First-principles data

Compound	Case	Theory	Remark	Result
amorphous 5:1:3 indium-gallium-zinc oxide	In atom (bonded to 4 O; to 5 O without the defect; 2.51 Å from the defect) at an O vacancy (charge +2; the missing O was bonded to 3 In and 1 Zn; nearest metals Zn at 2.2 Å, In at 2.4 Å, In at 2.5 Å, In at 2.6 Å and In at 3.0 Å)	LAK on r²SCAN geometries	such values missed their lab check, which had only other elements; a learned potential made the glass	QCC C_Q for In-115 -290 MHz
initially clean Si(111)-(2×2) adatom–rest-atom surface after adsorption of 2.6 F atoms per nm²	1.53 nm² slab cell	r²SCAN+rVV10	a rebuilt layer, which a real surface needn't reach	average Bader charge, before surface modification, on surface Si atoms that receive 1 added F 0.05 e; mean Bader charge of surface Si bonded to 1 added F, after modification 0.88 e; pre-modification average Si–Si back-bond distance (bonds that remain unbroken) at surface Si sites that bind 1 added F 2.392 Å; avg. Si-Si back bond length, modified surface, intact bonds, surface Si with 1 added F 2.378 Å
amorphous 3:2:1 indium-gallium-zinc oxide	O atom (bonded to 1 In, 1 Ga and 1 Zn; 3.66 Å from the defect) at an O vacancy holding one H (charge -1; as H on metal; the missing O was bonded to 3 In; nearest metals In at 1.9 Å, In at 2.0 Å, In at 2.4 Å, In at 3.0 Å and Ga at 3.5 Å)	HSE06 on r²SCAN geometries	such values missed their lab check; a learned potential made the glass; metals trap two of the electrons, and in HSE06 such forms are almost never as stable as charge +1	C_Q (e²qQ/h) of ¹⁷O 6.20 MHz
tetragonal P42/nmc phase of ZrO<sub>2</sub> with 1.56% of the O sublattice left vacant without charge compensation	clamping: polar-phase (001) plane at +2% biaxial strain, orientation: lowest in energy for this phase, cell: Zr<sub>32</sub>O<sub>63</sub>	r2SCAN meta-GGA	not checked against measurements; the tetragonal cell is distorted, and is tetragonal only on average	theoretical VBM–CBM gap (counting any defect levels) 1.77 eV
c-BAs	boron-site titanium (TiB), 1 × 10²⁰ defects per cm³ in the -1 charge state, 2 unpaired spins each, titanium displaced to an interstitial-like position next to its vacated site, excluding scattering by free carriers	r²SCAN + T-matrix and Boltzmann transport	this method missed its lab check on dopants that give free carriers; leaves out scattering by the defect's spin or reorientation	lattice thermal conductivity at 300 K with defect scattering from the mass difference only 404 W/mK; phonon thermal conductivity at 300 K with defect-induced force-constant changes but no mass difference 94.0 W/mK
interstitial H near the interface of SiO2 on relaxed Si0.25Ge0.75(001)	2.8 Å into the amorphous SiO2 from interface 2, bonded to 1 Ge at charge +1, bonded to 1 H at charge -1, Fermi level at the VBM of Si0.25Ge0.75, against H2 molecules	r2SCAN meta-GGA	one site in one model; its depth differs with its charge; not checked against measurements	defect formation energy in charge state +1 0.97 eV
hydroxylated α-Al2O3(0001), with 5.1 terminal OH and 5.1 bridging OH per nm²	Si atom (in C3H9Si; bonded to 3 C, and to O of the surface) of the adsorbed product of the step O-H* + SiMe3(NMe2) → O-SiMe3* + HNMe2, coverage 0.73 per nm²	HSE06 ΔSCF on r²SCAN+rVV10 geometries	not checked against measurements; the product may have lower forms	Si 2p3/2 core-electron binding energy shift (ΔCEBE) from Si attached to N and 3 C in an isolated Me3SiNMe2 molecule -0.12 eV
substitutional P on the Si site with added H near the Si<sub>3</sub>N<sub>4</sub>/Si(001) interface	at a depth of 9.3 Å in the Si from interface 1	HSE06 hybrid DFT	one site in one model; the passivant doesn't stay bonded at the defect; this method missed its lab check	thermodynamic charge-state transition energy (+2/+1) from the top of the silicon valence band 0.26 eV